Computed values

r2SCAN gives an O atom (bonded to 3 In; to 4 In without the defect; 2.94 Å from the defect) at interstitial H (charge -1; as a hydroxyl; nearest metals In at 2.6 Å, In at 2.8 Å, Zn at 2.8 Å, In at 2.9 Å and Zn at 3.0 Å) in amorphous In-Ga-Zn oxide (In:Ga:Zn = 4:2:3) (remark: not checked against measurements; a learned potential made the glass; it may ionize in a larger cell; metals trap two of the electrons, and in HSE06 such forms are almost never as stable as charge +1; without the cell's charged background, about 0.2 eV higher per unit of positive charge; with the core hole its sign may differ) an initial-state O 1s core-level shift (CLS) from the mean O binding energy in the defect-free film of -1.00 eV and an initial-state chemical shift of the O 1s XPS binding energy from the same atom's defect-free value of -0.83 eV.

ωB97X-D3(BJ) predicts that gaseous Hf(vinyl)(OMe)3⁺ (doublet, cation of: trimethoxo(vinyl)hafnium) has a distance from the hafnium centre to a ligand carbon atom of 2.444 Å, a distance from the hafnium centre to a ligand oxygen atom of 1.898 Å, a smallest ∠(C–Hf–O) of 103 degrees, a max. bond angle C-Hf-O of 106 degrees and an angle O-Hf-O of 114 degrees.